Simulation summary

Mn₂PI [P3̄m1] by HSE06 -> electronic band gap at the HSE06 level 1.33 eV
SrLaCoO₄ [C2/m] by HSE06 -> electronic band gap at the HSE06 level 2.80 eV
LiNi₃Ga₂O₈ [R3̄m] by HSE06 -> electronic band gap at the HSE06 level 1.59 eV
V5F17 [C2/m] by HSE06 -> electronic band gap at the HSE06 level 2.52 eV
ferroferric oxide [P2₁/m] by HSE06 -> electronic band gap at the HSE06 level 1.19 eV
Pb₂VTcO₆ [P4/mbm] by HSE06 -> electronic band gap at the HSE06 level 1.85 eV
Cs₃CoFe₃O₈ [P1] by HSE06 -> electronic band gap at the HSE06 level 2.64 eV
GaCrVO₄ [Imma] by HSE06 -> electronic band gap at the HSE06 level 1.71 eV
Ni3Mn2TeO8 [R-3m] by HSE06 -> electronic band gap at the HSE06 level 2.09 eV
LiV₂O₄ [Fd3̄m] by HSE06 -> electronic band gap at the HSE06 level 0.50 eV
KCoO₂ [I4̄2d] by HSE06 -> electronic band gap at the HSE06 level 2.78 eV
Rb2NiPdF6 [R3m] by HSE06 -> electronic band gap at the HSE06 level 4.06 eV